{"formula": "tetragonal SrRh2B2N", "sg": "I4/mmm", "case": "at p = 5 GPa", "xc": "HSEsol", "N(E) within ~0.2 eV of EF [states/eV per atom]": 0.134}
{"formula": "cubic ordered Mg0.75Hg0.25S", "sg": "P-43m", "case": "uniaxially strained by -0.75% along [001]", "xc": "MS0", "strain energy [meV/atom]": 0.152, "applied uniaxial stress (σ > 0 for tension) [GPa]": -0.249}
{"formula": "tetragonal Zr2Pt2GaSb", "sg": "I-42d", "xc": "r²SCAN", "volume [Å³/atom]": 21}
{"formula": "monoclinic Ba2YZrO6", "sg": "C2/m", "xc": "GGA-PBEsol", "remark": "without LO-TO splitting", "highest Γ-point phonon frequency [cm⁻¹]": 711}
{"formula": "orthorhombic Ra2SO", "sg": "Imm2", "xc": "HISS", "directionally averaged hole effective mass (harmonic mean) [m0]": 0.963, "formation energy referenced to the P63/mmc phases of RaO and RaS [meV/atom]": 102.0}
{"formula": "Cs2GeCl2Br2", "sg": "I4/mmm", "xc": "mBEEF", "CBM effective mass [m0]": 0.33}
{"formula": "tetragonal Ir3Ga2Al", "sg": "P4/mmm", "xc": "HSE06", "remark": "without LO-TO splitting", "highest Γ-point phonon frequency [cm⁻¹]": 387}
{"formula": "tetragonal La5YAu4Hg2", "sg": "I4mm", "xc": "r²SCAN", "wavenumber of the lowest-lying optical phonon at the Brillouin zone centre (negative if imaginary) [cm⁻¹]": 17.90}